compound; space group; case; functional; result
HfZrWC; P-6m2; -2% uniaxial strain along [0001]; PET-OMat-S (machine-learned potential); "strain-induced change in total energy 4.860 meV atom⁻¹; uniaxial normal stress (compression negative) -4.744 GPa"
silica; Cmce, orthorhombic; [010] axis strained uniaxially by +1%; DFT (PBEsol); "strain-induced change in total energy 0.213 meV atom⁻¹; uniaxial normal stress (compression negative) 0.442 GPa"
ZrTi2VC4; Pmmm; -2.4% biaxial strain in the (001) plane; PET-MAD-S 1.6 (machine-learned potential); "strain-induced change in total energy 21.31 meV atom⁻¹; mean in-plane stress σ∥ (positive = tensile) -13.89 GPa"
ordered HgSe0.5Te0.5; P-4m2, tetragonal; +1.8% shear, axes [110] and [001]; DFT (PBE); "strain-induced change in total energy 0.586 meV atom⁻¹; tangential stress 0.321 GPa"
monoclinic tungsten trioxide; P21/c, monoclinic; biaxially strained by -1.2% in the (100) plane; DFT (PBEsol); "strain-induced change in total energy 1.578 meV atom⁻¹; mean in-plane stress σ∥ (positive = tensile) -1.061 GPa"
LaYAl2O6; Imm2; +0.5% biaxial strain in the (001) plane; MACE-MPA-0 (machine-learned potential); "strain-induced change in total energy 0.636 meV atom⁻¹; mean in-plane stress σ∥ (positive = tensile) 1.856 GPa"
CoFe; P-6m2, hexagonal; biaxially strained by -1% in the (0001) plane; SevenNet-l3i5 (machine-learned potential); "strain-induced change in total energy 3.458 meV atom⁻¹; mean in-plane stress σ∥ (positive = tensile) -5.426 GPa"
Li5O5Ta; C2/m, monoclinic; [100] axis strained uniaxially by -1.6%; DFT (PBE); "strain-induced change in total energy 1.340 meV atom⁻¹; uniaxial normal stress (compression negative) -2.363 GPa"